Crystal & Symmetry & System & Method & Result \\
\hline
Nb₂S₃Se & No. 156 & (0001) in-plane biaxial strain of -1% & DFT (LDA) & electronic density of states near the Fermi level (within about 0.2 eV) 0.873 states/eV per atom \\
Pd & No. 229 & - & WC & electronic density of states near the Fermi level (within about 0.2 eV) 1.289 states/eV per atom; mean carrier speed at the Fermi energy 4.770 10⁵ m/s \\